First-principles data

compound & space group & method & magnetic moment [Bohr magnetons per atom] \\
\hline
Ba6Ga2O & P21/c & DFT-r2SCAN & 0.12 \\
CeNb$_6$Cl$_{18}$ & R$\bar{3}$, no. 148 & r2SCAN+U & 0.00 \\
La$_2$Fe$_4$Co$_{13}$ & R3m, no. 160 & DFT-r2SCAN & 1.71 \\
K$_4$NaNp$_3$O$_{12}$ & I4/mmm, no. 139 & r2SCAN+U & 0.00 \\